Computed values

formula	symmetry	case	functional	remark	highest phonon wavenumber at q = 0 (without LO–TO splitting) [1/cm]
AgGaTe2	I-42d	+3% biaxial strain in the (110) plane, other dimensions held	PET-OMat-S (machine-learned potential)	without LO-TO splitting	177
monoclinic CSi₆Sn	#6	(100) biaxial strain, ε = -2.25%	PET-OMat-S (machine-learned potential)	without LO-TO splitting	729